DFT results

Within PBEsol, ScZrTaO6 (space group P42nm, No. 102) is found to have a conduction-band effective mass of 1.37 m_0.
ordered Ba2SiSe3.5S0.5 (space group Pm, No. 6) was studied in r2SCAN, where its conduction-band effective mass equals 0.63 m_0.
CsMgBeBr5 (space group P1, No. 1) was studied in PBEsol, where its conduction-band effective mass equals 0.35 m_0.
Within r²SCAN+D4, AgInGa4Te3SSe4 (space group Cm, No. 8) is found to have a conduction-band effective mass of 0.14 m_0.
Within mBEEF, Cs2PdS2 (space group Immm, No. 71) is found to have a conduction-band effective mass of 1.48 m_0.
Within HSE06, HgTlInSnI4 (space group Cm) is found to have a conduction-band effective mass of 0.32 m_0.
Within r2SCAN, Zn7Se2S4Te (space group Cm, No. 8) is found to have a conduction-band effective mass of 0.16 m_0.
LiIrBiAsO6 (space group R3, No. 146) was studied in r²SCAN+rVV10, where its conduction-band effective mass equals 1.08 m_0.
Mg4ZnO5 (space group Immm) was studied in AK13, where its conduction-band effective mass equals 0.45 m_0.
Within PBEsol, Mg2AgAlTe4 (space group I-42m, No. 121) is found to have a conduction-band effective mass of 0.14 m_0.
Within r2SCAN, InAl4Sb2P3 (space group Cm) is found to have a conduction-band effective mass of 0.36 m_0.
Within r2SCAN, ilmenite-type CaPbO3 is found to have a conduction-band effective mass of 0.38 m_0.
TiRhAs (space group F-43m, No. 216) was studied in PBEsol, where its conduction-band effective mass equals 0.59 m_0.
KRbCdZn2Se4 (space group Cm, No. 8) was studied in r2SCAN, where its conduction-band effective mass equals 0.21 m_0.
Within r2SCAN, Na2InGaSe4 (space group I-42m) is found to have a conduction-band effective mass of 0.19 m_0.
Cs2AuBr (space group R-3m, No. 166) was studied in WC, where its conduction-band effective mass equals 0.43 m_0.
MgCdHg2Te4 (space group Pm) was studied in PBEsol (remark: doubtful: the gap is so narrow that the bands may be inverted), where its conduction-band effective mass equals 0.03 m_0.
CsIrS2 (space group R-3m, No. 166) was studied in r2SCAN, where its conduction-band effective mass equals 0.41 m_0.
Within LDA, In4SnO8 (space group C2/m, No. 12) is found to have a conduction-band effective mass of 0.20 m_0.
Within WC, ScPO4 (space group P21/c, No. 14) is found to have a conduction-band effective mass of 1.39 m_0.
Within LMBJ, Hg2SiSeS3 (space group P1, No. 1) is found to have a conduction-band effective mass of 0.29 m_0.
Within r2SCAN, Ca4AsBiO (space group I4mm, No. 107) is found to have a conduction-band effective mass of 0.27 m_0.
RbScIn2Cl6 (space group R3, No. 146) was studied in PBEsol (remark: doubtful), where its conduction-band effective mass equals 2.87 m_0.
Within PBEsol, CuAu5As2 (space group I4/mmm) is found to have a conduction-band effective mass of 0.08 m_0.
Nb3VO10 (space group Pm, No. 6) was studied in r²SCAN+D3(BJ)-ATM (remark: doubtful), where its conduction-band effective mass equals 1.24 m_0.
SrAg2Te2 (space group P-3m1, No. 164) was studied in PBEsol, where its conduction-band effective mass equals 0.09 m_0.
Within PBEsol+D3(BJ), Al3PAs2 (space group I-4m2, No. 119) (remark: doubtful) is found to have a conduction-band effective mass of 0.31 m_0.
ordered Sn0.5Ge1.5SiN4 (space group R-3m, No. 166) was studied in MS0, where its conduction-band effective mass equals 0.33 m_0.
MgGaBi (space group F-43m, No. 216) was studied in HSE06, where its conduction-band effective mass equals 0.13 m_0.
ZnAlBS4 (space group I-4) was studied in HSE06, where its conduction-band effective mass equals 0.52 m_0.
ordered PbZnSe1.5Te0.5 (space group C2, No. 5) was studied in r2SCAN, where its conduction-band effective mass equals 0.45 m_0.
Within PBEsol, BaSrZnP2 (space group Cmc21) is found to have a conduction-band effective mass of 0.33 m_0.